Compound & System & Method & Remark & E$_{th}$ (thermochemical, 0 K) [eV] \\
\hline
gas-phase dissociative ionization e⁻ + TiCl(OMe)2 → TiCl(OMe) + OCH3⁺ (rearranged) + 2 e⁻ & - & B2GP-PLYP-D3(BJ)//ωB97X-D3(BJ) & not checked against measurements & 11.82 \\
the gas-phase dissociative ionization e⁻ + ZnH(OiPr) → Zn(OiPr)⁺ + H + 2 e⁻ & - & CCSD(T)//ωB97X-D3(BJ) & not checked against measurements & 11.47 \\
gas-phase dissociative ionization e⁻ + LaMeCl2 → LaMeCl⁺ + Cl + 2 e⁻ & - & CCSD(T)//ωB97X-D3(BJ) & not checked against measurements & 10.86 \\
the gas-phase dissociative electron attachment e⁻ + MoO2Cl(OtBu) → MoO2Cl⁻ + OtBu & - & B2GP-PLYP-D3(BJ)//ωB97X-D3(BJ) & not checked against measurements; a ground state's spin is unsure & 2.34 \\
gas-phase dissociative ionization e⁻ + AlEt3 → AlEt2⁺ + C2H5 + 2 e⁻ & - & PBE0-D3(BJ)//ωB97X-D3(BJ) & not checked against measurements & 9.16 \\
gas-phase dissociative electron attachment e⁻ + MgCl(NHMe) → MgCl + NHMe⁻ & - & B2GP-PLYP-D3(BJ)//ωB97X-D3(BJ) & not checked against measurements & 2.73 \\
gas-phase dissociative electron attachment e⁻ + Ir(thd)(CO) → Ir(thd)⁻ + CO & thd: 2,2,6,6-tetramethyl-3,5-heptanedionato & r2SCAN-D4//ωB97X-D3(BJ) & not checked against measurements; a ground state's spin is unsure & 2.66 \\
gas-phase electron-impact dissociative ionization CHF$_{2}$CF$_{2}$ + e⁻ → F⁺ + CHF$_{2}$CF + 2e⁻ & parent molecule: 1,1,2,2-tetrafluoroethyl radical & CCSD(T)//ωB97X-D3(BJ) & not checked against measurements & 22.02 \\
ion-pair production in the gas phase (e + SnCl$_{3}$(OH) → SnCl$_{3}$⁺ + OH⁻ + e) & - & B2GP-PLYP-D3(BJ)//ωB97X-D3(BJ) & not checked against measurements & 10.51 \\
gas-phase dissociative ionization e⁻ + GaMe2(nBu) → GaMe2 + nBu⁺ (rearranged) + 2 e⁻ & - & r2SCAN-D4//ωB97X-D3(BJ) & not checked against measurements & 9.91 \\
the gas-phase dissociative ionization e⁻ + Ta(GeH3)Cl4 → TaCl4 + GeH3⁺ + 2 e⁻ & - & r2SCAN-D4//ωB97X-D3(BJ) & not checked against measurements & 9.95 \\
ion-pair production in the gas phase (e + GaCl(NH$_{2}$) → GaCl⁺ + NH$_{2}$⁻ + e) & - & ωB97M-V//ωB97X-D3(BJ) & not checked against measurements & 10.55 \\
gas-phase DEA reaction AlClI + e⁻ → AlI + Cl⁻ & - & B2GP-PLYP-D3(BJ)//ωB97X-D3(BJ) & not checked against measurements & -0.45 \\
the gas-phase dissociative electron attachment e⁻ + TiF(OH)2 → TiF(OH) + OH⁻ & - & CCSD(T)//ωB97X-D3(BJ) & not checked against measurements & 3.53 \\
the gas-phase dissociative ionization e⁻ + HfF4(OH2) → HfF3(OH2)⁺ + F + 2 e⁻ & - & ωB97M-V//ωB97X-D3(BJ) & not checked against measurements & 13.12 \\
the gas-phase dissociative electron attachment e⁻ + SnF(dmamp) → Sn(dmamp)⁻ (rearranged) + F & dmamp: 1-dimethylamino-2-methyl-2-propoxo & B2GP-PLYP-D3(BJ)//ωB97X-D3(BJ) & not checked against measurements & 5.14 \\
dissociative electron attachment to gas-phase WH$_{2}$F$_{2}$ yielding WHF$_{2}$⁻ + H & - & PBE0-D3(BJ)//ωB97X-D3(BJ) & not checked against measurements; a ground state's spin is unsure & 1.86 \\
the gas-phase dissociative ionization e⁻ + Pt(CO)2(OH2) → Pt(CO)(OH2)⁺ + CO + 2 e⁻ & - & CCSD(T)//ωB97X-D3(BJ) & not checked against measurements & 9.04 \\
the gas-phase dissociative electron attachment e⁻ + TiEtCl3 → TiCl3⁻ + C2H5 & - & ωB97M-V//ωB97X-D3(BJ) & not checked against measurements; unsure, as CCSD(T) disagrees & -0.19 \\
gas-phase dissociative ionization e⁻ + mmp → Me2CO⁺ + CH2OMe + 2 e⁻ & parent molecule: 1-methoxy-2-methyl-2-propoxyl radical & r2SCAN-D4//ωB97X-D3(BJ) & not checked against measurements & 9.34 \\
gas-phase dissociative electron attachment e⁻ + InCl3(OMe2) → InCl2(OMe2)⁻ + Cl & - & ωB97M-V//ωB97X-D3(BJ) & not checked against measurements & 1.15 \\
gas-phase electron-impact dissociative ionization RhH(PF$_{3}$) + e⁻ → H⁺ + Rh(PF$_{3}$) + 2e⁻ & - & PBE0-D3(BJ)//ωB97X-D3(BJ) & not checked against measurements & 16.30 \\
the gas-phase dissociative electron attachment e⁻ + B(OEt)3 → B(OEt)2⁻ + OEt & - & B2GP-PLYP-D3(BJ)//ωB97X-D3(BJ) & not checked against measurements; a structure keeps a stray imaginary mode & 5.37 \\
reaction ZrO(OH)$_{2}$(g) + e⁻ → Zr(OH)$_{2}$⁺(g) + O⁻(g) + e⁻ & - & PBE0-D3(BJ)//ωB97X-D3(BJ) & not checked against measurements & 12.06 \\